First-principles data

- Tl3H2F (Immm), pressure: 1.5 GPa: GGA-PBEsol average volume per atom 17.4 Å³ per atom
- AuCuAl2Te4 (I-42m): r2SCAN+SOC calculated band gap 0.66 eV
- Ir2NiGa (P4/mmm): GGA-PBEsol Debye temperature ΘD from the average sound velocity 337.6 K
- CrSbF6 (R-3), shear strain of +3% between the [1-100] and [0001] directions: OFR2 largest local magnetic moment (spin contribution) 2.816 μ_B